DFT results

We ran r²SCAN on AlCuMg30O32 (space group P4/mmm, #123) and found that its root-mean-square displacement of Cu along one axis at 298 K is 0.101 Å, its root-mean-square displacement of Mg along one axis at 298 K is 0.063 Å, its root-mean-square displacement of Al along one axis at 298 K is 0.060 Å and its root-mean-square displacement of O along one axis at 298 K is 0.063 Å.

When Ag2GeS4Sn (space group Pmn2_1, #31) is calculated with r²SCAN, the electronic part of the relative permittivity (εel) is 7.93, the ε_ion is 7.48, the refr. index is 2.82, the n_max − n_min is 0.683, the sub-gap reflectivity R is 0.227 and the optical polarizability is 31.2 Å³ per formula unit.